Relaxed structures from a DFT study of the gas-phase oxidative addition Rh(CH2CHCH2)(CO)2 + SiH4 → RhH(CH2CHCH2)(SiH3)(CO)2

They can include metastable forms and fragments. Learned potentials proposed many of the starting structures.

A free molecule (5 C, 9 H, 2 O, 1 Rh and 1 Si atoms, singlet), relaxed in ωB97X-D3(BJ):
18
pbc="F F F"
Rh -0.463 0.312 -0.146
C 0.924 -1.262 0.671
H 1.055 -0.996 1.724
H 1.843 -1.513 0.137
C -0.289 -1.857 0.245
H -0.274 -2.435 -0.687
C -1.545 -1.486 0.766
H -2.45 -1.875 0.295
H -1.641 -1.212 1.82
C -0.499 0.019 -2.025
O -0.548 -0.098 -3.157
C -0.518 1.27 1.508
O -0.576 1.88 2.465
H -1.695 1.244 -0.496
Si 1.34 1.751 -0.686
H 2.071 2.205 0.531
H 2.348 1.074 -1.551
H 0.916 2.98 -1.412

A free molecule (5 C, 9 H, 2 O, 1 Rh and 1 Si atoms, singlet), relaxed in ωB97X-D3(BJ):
18
pbc="F F F"
Rh -0.35 0.244 -0.215
C 0.89 -1.238 0.734
H 0.76 -1.18 1.82
H 1.93 -1.331 0.414
C -0.106 -1.937 -0.035
H 0.192 -2.391 -0.985
C -1.462 -1.791 0.236
H -2.201 -2.19 -0.464
H -1.812 -1.59 1.251
C -1.531 1.274 -1.311
O -2.183 1.905 -1.997
C -0.837 1.014 1.539
O -1.032 1.523 2.535
H 0.394 -0.054 -1.579
Si 1.499 1.666 -0.453
H 1.775 2.423 0.805
H 2.766 0.955 -0.781
H 1.308 2.697 -1.514
